## C2H4FNS (P-1)
CAM-B3LYP results
computed smallest direct gap: 7.357 eV